First-principles data

r2SCAN+rVV10 run on Ba2CoAuN in No. 123, at a pressure of 3 GPa finished: average volume per atom = 22.0 Å³ per atom